DFT results

According to HSE06@PBE, an atomically thin sheet of monoclinic Ga3In3Se4Te2 (space group Cm) (1 layer) (remark: doubtful) has an E_vac − E_VBM of 5.86 eV.

According to PET-OMat-S (machine-learned potential), a Ni_Co center in monoclinic Al4Co2PtRu (space group C2/m) (1 in 8) has a substitution energy of -0.09 eV.

According to HSE06 hybrid DFT, tetragonal Au2Nb3 (110) (space group I4/mmm) (7.2 Å film) has a work function Φ of 4.63 eV.

According to optB88-vdW, a neutral Au_Cs center in monoclinic Au2CsK3Sb2 (space group Pm) (32-atom cell, from the pure elements) (remark: doubtful: it includes the strain energy of another functional's geometry) has a formation enthalpy of 1.25 eV.

At the HSE06+D3(BJ) level, an atomically thin sheet of rhombohedral Hf3S2SeTe3 (space group R3) (2 layers) shows a calculated band gap of 0.41 eV.

At the DFT (PBEsol) level, a neutral Va_Sn center (site 1 of 3) in tetragonal AgCa2Sn4Zn3 (space group P-4m2) (30-atom cell, from the pure elements) (remark: doubtful: it relaxed to a cell whose proportions differ from the given one's by over 8%) shows a formation enthalpy of 0.40 eV.

At the r2SCAN meta-GGA level, Cr3Rh7 (space group C2/m) (remark: not the ground state; doubtful: it includes the strain energy of another functional's geometry) shows a ΔHf of -0.09 eV atom⁻¹.

At the BEEF-vdW level, the (100) surface of Mg5Sb (space group Cmmm) (11.1 Å film) shows an average DOS within approximately ±0.2 eV of the Fermi level of 0.420 states/eV per atom.